We ran HSE06 on ScInW₂O₈ [P3̄m1] and found that its computed least direct gap is 4.44 eV and its computed band gap with spin-orbit coupling is 4.27 eV.
When Na₂Au₃TlAs₂ [R3̄m] is calculated with r²SCAN, the absorption of a small sphere in water (400 to 700 nm) is 14 μm²/μm³ and the absorption of a small sphere in water (700 to 1350 nm) is 3.3 μm²/μm³.
We ran r²SCAN on SrSc₂O₄ [Cmcm] and found that its electron mass (along a) is 0.51 m_e, its electron mass (along b) is 0.85 m_e and its electron mass (along c) is 1.6 m_e.
We ran r2SCAN shifted to the HSE06 gap on Rb₃CuGe₄ [Pmmn] and found that its refractive index at long wavelengths is 2.88, its electronic permittivity is 8.27, its refractive index at 589 nm is 3.56, its birefringence at long wavelengths is 0.707, its birefringence at 589 nm is 1.235 and its onset of direct absorption at 1 per μm is 1.68 eV.